First-principles data

DFT (r2SCAN) run on In0.25Sc0.75TaO4 in P2/c, statistically disordered mixed crystal finished: volume per atom = 11.8 Å3/atom